Simulation summary

Formula; System; Functional; Remark; Result
the reaction CH3OH* → CH3* + OH* on Ru(0001) precovered with 1.9 (EtCp) per nm²; 1.59 nm² cell; RPBE//rev-vdW-DF2; not checked against measurements; reaction energy (each species adsorbed separately) -0.07 eV
bare Mo(110) surface; "reaction AlEt3 → AlEt2* + Et* (AlEt3 = triethylaluminium) at a full inhibitor layer of butanethiol (bound by BuSH → C4H9S* + ½ H2; 5.9 per nm²), 1.54 nm² cell"; r2SCAN+rVV10; "not checked against measurements; the inhibitors move aside, over an unknown barrier"; reaction energy (from the separated reactants to the adsorbed products) 1.93 eV